Within transition-state theory on r²SCAN+rVV10 (no better than guessing on published processes), the initial uptake of MoO2Cl2 after the inhibitor acetylacetone (enol) (100 Pa; a full layer wherever it stays) on WO₃ (amorphous, OH: 4.1 nm⁻², W native oxide model) vs HfO₂ (amorphous, OH: 6.7 nm⁻²) (p_precursor = 10 Pa) (remark: this method missed its lab check on sticking probabilities; first steps on ideal surfaces, not a film's selectivity; one patch of a glass that a learned potential made; the limits are for a further step that takes 1 s or no time; this approach missed its lab check on selectivity; uptake on HfO2 is rough; uptake on oxidised W is rough) is found to have a lower limit of log10 of the uptake rate on oxidised W over that on HfO2 (250 °C) of 4.7, a lower limit of log10 of the uptake rate on oxidised W over that on HfO2 (400 °C) of 3.7, a upper limit of log10 of the uptake rate on oxidised W over that on HfO2 (250 °C) of 6.5 and a upper limit of log10 of the uptake rate on oxidised W over that on HfO2 (400 °C) of 5.2.